DFT results

| formula | space group | method | result |
|---|---|---|---|
| Mg$_2$ZnTe$_3$ | Cc | DFT-r2SCAN | modulus of rigidity 16 GPa; Young's modulus of elasticity 43 GPa |
| Li$_2$MnCrO$_4$ | C2/c | DFT-r2SCAN | modulus of rigidity 81 GPa; Young's modulus of elasticity 201 GPa |
| Sc$_2$AlSi$_2$ | P4/mbm | DFT-r2SCAN | average volume per atom 17.3 Å³ per atom |
| CuAu-I GaAlAs$_2$ | - | r2SCAN's bands fitted to HSE06's (with spin-orbit coupling) | electronic band gap used (HSE06 hybrid functional, spin-orbit effects included) 1.77 eV |